DFT results

At the rMS-RPBEl level, the neutral Al vacancy in intermetallic TiVAl2 (P4/mmm) (supercell size: 36 atoms, reference: pure elements) (remark: doubtful: it includes the strain energy of another functional's geometry) shows a formation enthalpy of 3.00 eV.
According to SevenNet-l3i5 (machine-learned potential), a neutral Bi antisite on the Sb site (site 1 of 2) in Y6As2Sb3Bi (P-1) (supercell size: 36 atoms, reference: pure elements) has a formation enthalpy of 0.63 eV.
According to DFT (PBEsol), the neutral Ta vacancy in intermetallic TaWCr2 (Fm-3m) (supercell size: 32 atoms, reference: pure elements) has a formation enthalpy of 4.78 eV.
According to PET-OMat-S (machine-learned potential), a neutral Hf antisite on the Fe site in hafnium iron germanide HfFe4Ge2 (P4_2/mnm) (supercell size: 28 atoms, reference: pure elements) has a formation enthalpy of 0.54 eV.